Simulation summary

Q: What does PBEsol on HSE06 geometries give for a bismuth-for-tin substitution (BiSn) in rutile tin dioxide (space group No. 136) (charge 0, spin 1/2, about D2h symmetry, nucleus: Sn with 6 O at 2.06 to 2.07 Å, 5.73 Å from the atom with the most spin, mean of 8 alike) (remark: the isotropic part lacks core polarization)?
A: The isotropic ¹¹⁹Sn hyperfine coupling constant A_iso is -106 MHz and the A_dip(¹¹⁹Sn) (A∥ = A_iso + 2A_dip) is -0.34 MHz.